When Na₂PtH₄ (I4/mmm) is calculated with HSE06, the theoretical minimum vertical gap between the valence and conduction bands is 3.24 eV.

When RbVF₃ (R3̄m) is calculated with r2SCAN+U, the net magnetic moment μ is 0.0 Bohr magnetons per atom.

When SrCaAu₂Si₂ (P6̄m2) is calculated with r2SCAN, the bulk modulus B0 is 69 GPa.

When KPt₃RhO₈ (R3̄m) is calculated with r2SCAN, the E_form is -0.9 eV atom⁻¹.

We ran r2SCAN on MnMoO₄ (I4₁/a) and found that its E_form is -2.1 eV atom⁻¹. As measured, MnMoO4 (C2/m) has a formation enthalpy of -284.8 kcal/mol (298 K, solution calorimetry).

We ran r2SCAN+U, with Eu²⁺ and U = 5 eV on EuB₂O₃F₂ (P321) and found that its Eg (r2SCAN+U, 4f electrons included) is 5.26 eV.

When Cs₂CoVCl₆ (P3̄m1) is calculated with r2SCAN, the E_form is -1.8 eV atom⁻¹.

We ran r2SCAN on Li₃Co₄O₈ (P3̄m1) and found that its mean atomic volume is 8 Å³/atom.

We ran r2SCAN+U on BeCoO₂ (P4₁2₁2) and found that its density ρ is 4.44 g cm⁻³ and its energy above the lowest-energy combination of other phases is 62 meV atom⁻¹.

We ran r2SCAN+rVV10 on K3Sc3Zr2O10 (C2/m) and found that its mean atomic volume is 15 Å³/atom.

We ran r2SCAN+rVV10 on RbOCN (Pbcm) and found that its E_form is -1.1 eV atom⁻¹.

When LuBiO₃ (Pnma) is calculated with HSE06, the theoretical minimum vertical gap between the valence and conduction bands is 2.56 eV.